Calculated properties

binary-encounter-Bethe (BEB) theory on G0W0 levels//ωB97X-D3(BJ) predicts that gaseous SiMe2(NMe2)2 (name: bis(dimethylamino)dimethylsilane) (remark: this method missed its lab check) has a σ_max (total electron-impact ionization) of 27.3 Å².
PBE0-D3(BJ) on r²SCAN+rVV10 geometries predicts that the reaction Al-O + H2 → Al-H + H-O of one molecule with one Al-O bond in LaAlO3 in the amorphous state (search over bonds of this kind, lowest result) (remark: the same calculation in r2SCAN+rVV10 missed its lab check on reaction energies; a learned potential made the glass; the search is unsure in glasses with a metal; the attacked bond doesn't fully break) has an energy of reaction from the separated gas molecule and glass, negative when energetically favored of -0.22 eV.
DFT (r2SCAN) gives Zn on Ga's site next to a vacancy of O in beta-Ga2O3 (C2/m) (charge +1, on the O site with 3 Ga at 1.84 to 1.94 Å and the Ga site with 4 O at 1.84 to 1.87 Å) (remark: such values missed their lab check, which had only other elements) an average change in gallium 2p binding energy from its perfect-crystal value for 2 atoms 3.0 Å from the defect center (initial-state approximation) of 0.97 eV and a defect-induced change in the 2p binding energy of one gallium atom 4.2 Å from the center of the defect (initial-state model, relative to the perfect crystal) of 0.28 eV.
DFT (r2SCAN) gives interstitial Zn near the interface of amorphous HfO2 on amorphous InGaZn4O7 (3.9 Å into the amorphous InGaZn4O7 from interface 2, bonded to 4 O at charge +2) (remark: one site in one model; shallow levels aren't counted; the defect moves or rebonds away from this site) a stable charge state q for any EF in the a-InGaZn4O7 gap of 2 e.
DFT (r2SCAN) gives the C–Mg complex (C(Si)–Mg(Si)) in low quartz (silica) (most favourable atomic arrangement for each defect charge) (remark: not checked against measurements) a minimum principal component of the elastic dipole tensor, charge state -2, Fermi level at the valence band maximum (positive for expansion) of -4.9 eV, an intermediate principal value of the force dipole tensor (elastic dipole, positive for dilation of the crystal) in the -2 charge state, EF at the valence band top of -3.0 eV and a highest elastic dipole principal value for the defect with charge -2, Fermi level at the top of the valence band (expansion positive) of 4.0 eV.
TASK predicts that V substituting for Si close to the interface of SiO2 with the polar 4H-SiC surfaces (1.3 Å deep in 4H-SiC from interface 2, SiO2 on the (000-1) C face, 4-fold C-coordinated site) (remark: one site in one model; a metastable level in HSE06; includes a wider rearrangement of the stack; not converged with the cell's size) has a trap energy ET − EV for the -1/-2 transition, with EV of 4H-SiC of 2.85 eV.
r²SCAN+rVV10 gives a RhAl(001)/PbZr0.5Ti0.5O3(001)/RhAl(001) capacitor (P4mm film, Rh-terminated electrodes) under short-circuit boundary conditions (17 cation planes thick, ending in (Zr,Ti)O2, ordered alloy, CsCl-type RhAl strained to fit the film, abrupt single-domain model) (remark: not checked against measurements; the electrode is strained by up to 5.2%; carriers spilled into the film in r2SCAN+rVV10, so barriers and fields reflect a pinned band edge, not the interface) a fraction of the bulk out-of-plane polarization retained at the center of the film of 88 %.
ωB97M-V//ωB97X-D3(BJ) gives the gas-phase dissociative electron attachment e⁻ + TeMePh → TePh⁻ + CH3 (remark: not checked against measurements) a thermodynamic energy threshold E_thr at 0 K of 0.09 eV.
DFT (PBEsol) predicts that the band of the N-H stretch of hydrogen-bonded NH bonded to two Si (one mode per cell) at the reacting site after the step N-H* + B2H6 → N-B2H5* + H2 on β-Si3N4(0001) with surface densities of 6.0 nm⁻² for NH2 and 6.0 nm⁻² for NH (1.5 nm² supercell) (remark: the product may have lower forms) has an average length of the bonds undergoing the stretching vibration of 1.046 angstrom.
ωB97M-V/C-PCM//B3LYP-D4 gives scission of the Sn-O linkage in Sn(OH)3-OGa(OH)2(H2O), a cluster model for an oxide containing In, Ga, Zn or Sn such as IGZO or ITO, by HCl in water (with 3 extra waters treated explicitly, 1 mol L⁻¹ preassembled etchant, metal first coordinates the incoming group) (remark: this method missed its lab check; the metal has fewer neighbors than in many solids, so may react far more easily than its film; the metal may hold too few waters; ωB97M-V's barriers on metals are below measured ones; forms with a further bridge, which can be much lower, were left out) a log10 of the Eyring rate constant per bond (s⁻¹) at 25 °C and 1 M preassociated etchant of 3.2.
r²SCAN on r²SCAN+rVV10 geometries predicts that one Ar atom in Sc2O3 in the amorphous state (at one cell's bottleneck, in a ring of 4 Sc and 4 O atoms, centred 1.98 Å from the nearest atom of the undisturbed glass, closest contact Ar to O 2.38 Å) (remark: not checked against measurements; a learned potential made the glass; bonds of the glass change; a lower path may be missing) has a percolation barrier for permeation through the glass, measured from the free gas of 5.52 eV and a migration barrier from the lowest-energy site to the highest saddle point on the most favorable path through the glass of 3.28 eV.
HSE06-D3(BJ)//r²SCAN+rVV10 gives the etch step (*Si)3CF + H(g) → (*Si)2CHF + *Si• (H• breaking the C-Si back bond, from the C side) on 4H-SiC(000-1) slab whose top-layer C atoms are each capped with a single F (0.98 nm² supercell) (remark: on the hexagonally stacked one of this polytype's two terraces) a calculated HOMO–LUMO gap of the thin slab before the step, including surface states of 2.86 eV, an E_HOMO (slab, before reaction, vs. vacuum) of -8.43 eV, a slab conduction band minimum (CBM) including surface states, relative to vacuum, before reaction of -5.57 eV, a calculated electronic gap of the thin product slab (surface states included, no gas-phase products present) of 1.51 eV, a highest occupied energy level of the slab relative to vacuum after the reaction step and removal of any gaseous product of -7.33 eV and a vacuum-aligned lowest unoccupied level of the product slab, free of gaseous products of -5.82 eV.
DFT (r2SCAN) predicts that the recoil ejection of H from the surface of rearranged form of amorphous HfO2 with F, then modified (added HF: 0.8 per nm²) (kick along the outward normal to the H atom, which has 1 H-O bond to the surface and lies 2.64 Å below the highest atom, 1.19 nm² cell at 0 K) (remark: a learned potential made the glass) has a d(H–O) for the bond to the surface before the kick of 0.97 angstrom, a Bader effective charge of the struck hydrogen atom before momentum transfer of 0.66 e and an average net atomic charge (Bader) per O atom bonded to it before the recoil is applied of -1.31 e.
r²SCAN with half a core hole gives an O atom (neighbours Ga at 1.88 Å (which has 4 O), Ga at 1.89 Å (5 O), Ga at 1.91 Å (5 O)) in amorphous InGaO_x (In/Ga = 1/5) (sample 5, generated by quenching, no defect introduced, smeared by 1 eV, energy axis anchored to the peak position measured for ZnO) (remark: such values missed their lab check; a learned potential made the glass) a rising-edge energy at 0.25 Mb in the O K-edge absorption spectrum of 533.04 eV, an E_centroid (O K-edge XAS, 528–548 eV) of 539.39 eV, an O K-edge XAS peak position (1st of 3 peaks) of 535.1 eV, an energy position of oxygen K-edge XANES peak 2 of 3 of 539.0 eV and an O K-edge XAS peak energy E_peak (3rd of 3) of 547.2 eV.
ωB97M-V/SMD//B3LYP-D4 predicts that the second transition state in the aqueous oxidation of the Si-Si bond of SiH3-SiH3 (a cluster model of silicon) by HO2⁻ (6 further explicit waters, etchant at 1 mol/L, multistep oxidation; at this point: Si-O forms, Si-Si breaks and O-O breaks) has a Wiberg bond index (WBI) for the Si-Si bond to the departing group of 0.69, a partial charge on the central Si from IAO population analysis of 0.32 e, a leaving Si atom charge (IAO) of 0.67 e and a WBI(Si–O, forming) of 0.19.
LAK with a full core hole on r²SCAN geometries gives an O atom (of a hydroxyl; neighbours In at 2.21 Å (which has 6 O), In at 2.24 Å (5 O), In at 2.37 Å (6 O); H at 0.992 Å; 0.99 Å from the defect) at interstitial H (charge +1; as a hydroxyl; nearest metals Ga at 2.5 Å, In at 2.6 Å, In at 2.6 Å, In at 2.9 Å and In at 3.1 Å) in amorphous indium gallium zinc oxide with an atomic ratio of In:Ga:Zn = 5:1:3 (1 eV broadening applied, energy calibrant: measured ZnO peak) (remark: such values missed their lab check; a learned potential made the glass) a rising-edge energy at 0.25 Mb in the O K-edge absorption spectrum of 533.13 eV, an E_centroid (O K-edge XAS, 528–548 eV) of 539.40 eV, an O K-edge XAS peak position (1st of 3 peaks) of 535.1 eV, an energy position of oxygen K-edge XANES peak 2 of 3 of 538.9 eV and an O K-edge XAS peak energy E_peak (3rd of 3) of 546.7 eV.